First-principles data

DFT-r2SCAN gives IrPt2Zn8 in Immm a mean Bader charge (Ir) of -1.12 e, a mean Bader charge (Pt) of -1.13 e and a mean Bader charge (Zn) of 0.42 e.

r²SCAN+rVV10 predicts that Fr2CuI4 in P21/m has a mean Bader charge (Fr) of 0.82 e, a mean Bader charge (Cu) of 0.49 e and a mean Bader charge (I) of -0.53 e.

DFT-r2SCAN predicts that Sc6AuZn5 in Cmmm has a mean Bader charge (Sc) of 1.49 e, a mean Bader charge (Au) of -2.16 e and a mean Bader charge (Zn) of -1.35 e.

DFT-r2SCAN predicts that TiNb2B6 in P6/mmm has a mean Bader charge (Ti) of 1.51 e, a mean Bader charge (Nb) of 1.42 e and a mean Bader charge (B) of -0.73 e.

DFT-r2SCAN gives Mg4PtAu3 in P4/mmm a mean Bader charge (Mg) of 1.62 e, a mean Bader charge (Pt) of -1.83 e and a mean Bader charge (Au) of -1.56 e.

DFT-r2SCAN predicts that Pd(PO4)(OH) in P-1 has a mean Bader charge (Pd) of 1.65 e, a mean Bader charge (H) of 0.64 e, a mean Bader charge (P) of 3.86 e and a mean Bader charge (O) of -1.23 e.

DFT-r2SCAN predicts that Ba3Sr4Au4 in Immm has a mean Bader charge (Ba) of 1.08 e, a mean Bader charge (Sr) of 1.11 e and a mean Bader charge (Au) of -1.92 e.

r²SCAN+rVV10 predicts that KTl2Br4 in P2/m has a mean Bader charge (K) of 0.84 e, a mean Bader charge (Tl) of 0.79 e and a mean Bader charge (Br) of -0.60 e.

r²SCAN+rVV10 predicts that C11H14AuCl4NOS in P-1 has a mean Bader charge (N) of -1.36 e, a mean Bader charge (H) of 0.10 e, a mean Bader charge (Au) of 0.84 e, a mean Bader charge (C) of 0.13 e, a mean Bader charge (O) of -1.11 e and a mean Bader charge (S) of 0.47 e.

DFT-r2SCAN gives Sc6CuAs2 in P-62m a mean Bader charge (Sc) of 1.24 e, a mean Bader charge (Cu) of -2.98 e and a mean Bader charge (As) of -2.23 e.

r²SCAN+rVV10 gives C10H10Br2O2 in Cc a mean Bader charge (C) of 0.20 e, a mean Bader charge (H) of 0.04 e, a mean Bader charge (O) of -1.14 e and a mean Bader charge (Br) of -0.02 e.

DFT-r2SCAN predicts that TaCr4Al in F-43m has a mean Bader charge (Ta) of 0.56 e, a mean Bader charge (Cr) of -0.41 e and a mean Bader charge (Al) of 1.09 e.

DFT-r2SCAN gives Sb4O7 in P-1 a mean Bader charge (Sb) of 2.27 e and a mean Bader charge (O) of -1.30 e.

DFT-r2SCAN gives GdNi12B6 in Cmc21 a mean Bader charge (Gd) of 1.75 e, a mean Bader charge (Ni) of -0.01 e and a mean Bader charge (B) of -0.28 e.

DFT-r2SCAN gives NiCoS4 in P21/c a mean Bader charge (Ni) of 0.78 e, a mean Bader charge (Co) of 0.75 e and a mean Bader charge (S) of -0.38 e.

DFT-r2SCAN gives MgPd6Te in P4/mmm a mean Bader charge (Mg) of 1.61 e, a mean Bader charge (Pd) of -0.34 e and a mean Bader charge (Te) of 0.43 e.